DFT results

r2SCAN predicts that ZrSiC2 [Cm] has an avg. NN distance at the Zr site (4 neighbors) of 2.238 Å.